First-principles data

orthorhombic Hg4MgTe5 in #44
functional: MACE-MPA-0+D3(BJ) (machine-learned potential)
energy of formation: -0.23 eV/atom

hexagonal Ta2AsP in #187
functional: DFT-PBEsol
energy of formation: -0.81 eV/atom

rhombohedral CdIn4As4S in #160
functional: DFT (LDA)
energy of formation: -0.29 eV/atom

tetragonal MgLaLuO4 in #107
functional: DFT-PBEsol
energy of formation: -3.17 eV/atom